DD-RSH-CAM with spin-orbit coupling gives SnGe4O9 (space group C2, #5) a calculated DD-RSH-CAM minimum direct gap minus fundamental gap of 0.05 eV.
DD-RSH-CAM with spin-orbit coupling gives ordered Mg0.2Zn0.8Se (space group P3m1, #156) a calculated DD-RSH-CAM minimum direct gap minus fundamental gap of 0.00 eV.
DD-RSH-CAM with spin-orbit coupling predicts that GaScZnO4 (space group R3m, #160) has a calculated DD-RSH-CAM minimum direct gap minus fundamental gap of 0.00 eV.
DD-RSH-CAM with spin-orbit coupling gives AlZnON (space group Pmc21, #26) a calculated DD-RSH-CAM minimum direct gap minus fundamental gap of 0.47 eV.
DD-RSH-CAM with spin-orbit coupling gives Ag2SiS3 (space group Cmc21, #36) a calculated DD-RSH-CAM minimum direct gap minus fundamental gap of 0.45 eV.